formula; functional; remark; Ru_Mo–V_Mo pair migration barrier [eV]
Ru diffusion in bulk Mo; RPBE; the same calculation in r2SCAN missed its lab check; 1.09